* Rb2SeBr2Cl4 (space group I4/mmm): r2SCAN+rVV10 net magnetic moment μ 0.00 μB per atom
* LiCu₄Br₅ (space group Imm2, #44): DFT-r2SCAN net magnetic moment μ 0.00 μB per atom
* SrS4O13 (space group C2/c): r2SCAN+rVV10 net magnetic moment μ 0.00 μB per atom
* Cs11Lu5W12O49 (space group R3m): DFT-r2SCAN net magnetic moment μ 0.00 μB per atom
* PbCuScS₃ (space group P2₁/m, #11): DFT-r2SCAN net magnetic moment μ 0.00 μB per atom
* LuBr₃ (space group R3̄, #148): HSE06+D3 net magnetic moment μ 0.00 μB per atom
* SbB2H6Br3 (space group Cm): r2SCAN+rVV10 net magnetic moment μ 0.00 μB per atom
* fluorite-type MgF₂ (space group Fm3̄m, #225): DFT-r2SCAN net magnetic moment μ 0.00 μB per atom
* SmO(OH) (space group P2₁, #4): DFT-r2SCAN (remark: 4f moments left out) net magnetic moment μ 0.00 μB per atom
* CaGeN₂ (space group P2₁2₁2₁, #19): DFT-r2SCAN net magnetic moment μ 0.00 μB per atom
* Ag3SBr3Cl (space group C2): r2SCAN+rVV10 net magnetic moment μ 0.00 μB per atom
* RaBeCl4 (space group I41/a): DFT-PBEsol net magnetic moment μ 0.00 μB per atom
* Mg₂Ir (space group I4/mmm, #139): DFT-r2SCAN net magnetic moment μ 0.00 μB per atom
* ZnBeP₂Se₆ (space group R3, #146): r2SCAN+rVV10 net magnetic moment μ 0.00 μB per atom
* Hf₂MoTc (space group Fm3̄m, #225): DFT-r2SCAN net magnetic moment μ 0.00 μB per atom
* ZnV2O6 (space group Pm): DFT-r2SCAN net magnetic moment μ 0.00 μB per atom